First-principles data

rhombohedral ordered In0.5Ga0.5O [R-3m, rhombohedral], (10-10) face, 3.5 Å thick film
functional: r2SCAN+D4
work function: 5.27 eV

monoclinic Y5HfP6 [C2/m, monoclinic], (010) face, 11.7 Å thick film
functional: LDA
work function: 3.61 eV

Sc8Ta [I4/mmm], (001) surface, 4.5 Å film
functional: r2SCAN+SOC
work function: 3.02 eV

monoclinic TiSiNbGe3 [C2, monoclinic], (100) face, 6.4 Å thick film
functional: r2SCAN
work function: 4.30 eV

orthorhombic HfIn2 [Cmmm, orthorhombic], (010) face, 13.5 Å thick film
functional: r2SCAN
work function: 3.89 eV

trigonal CoNi3Cu2 [P3m1, trigonal], (11-20) face, 7.4 Å thick film
functional: HSE06
work function: 4.17 eV

Hf2NbGa, (110) film, about 7 Å thick
functional: HSE06
work function: 4.49 eV

monoclinic Ca8Mg2Rh [C2/m, monoclinic], (001) face, 20.1 Å thick film
functional: LDA
work function: 1.97 eV

Ti6Al2C [Fm-3m], (111) surface, 18.9 Å film
functional: r2SCAN
remark: doubtful
work function: 4.23 eV

Sr3Ca4, thin film exposing the (101) face, slab thickness ca. 9 Å, Miller indices {710} referred to the underlying cubic lattice
functional: HSE06
remark: doubtful: this k-mesh is coarse for a metal
work function: 2.71 eV

Ta2Nb5, thin film exposing the (0001) face, slab thickness ca. 13 Å, Miller indices {111} referred to the underlying cubic lattice
functional: r2SCAN
work function: 3.81 eV

tetragonal Mg4ZnGa [P4/mmm, tetragonal], (110) face, 4.6 Å thick film
functional: vdW-DF-C09
work function: 3.19 eV

tetragonal Rh5Zn [P4/mmm, tetragonal], (101) face, 7.8 Å thick film
functional: PBEsol
work function: 4.67 eV

tetragonal Sr2CuO2ClBr [I4mm, tetragonal], (100) face, 5.9 Å thick film
functional: HSE06
remark: doubtful
work function: 4.60 eV

tetragonal Ru2CuAl3 [P4/nmm, tetragonal], (100) face, 4.2 Å thick film
functional: HSE12s
work function: 4.53 eV

Hf2PdH2 [I4/mmm], (101) surface, 6.1 Å film
functional: rMS-RPBEl
work function: 3.20 eV